First-principles data

Within r²SCAN + T-matrix and Boltzmann transport, O on C's site in 4H-SiC (P63mc) (4H polytype, hexagonal (h) C site, neutral, O relaxed off the site, 1e20 defects/cm³) (remark: this method missed its lab check; rough, as a distortion around the defect is nearly unstable) is found to have a lattice thermal conductivity perpendicular to the c axis at 300 K of 116 W m-1 K-1 and a lattice contribution to the thermal conductivity in the c direction at 300 K of 115 W m-1 K-1.